Computed values

At the WC level, Li2 Si1 Sr1 Te4 (I222, #23) shows a formation energy of -0.9 eV per atom.
At the DFT-HSE06 level, Hf1 Pt1 S6 Ti1 (Cm, #8) (constrained to the HfZrPtS6 lattice) shows a calculated E_gap of 1.5 eV.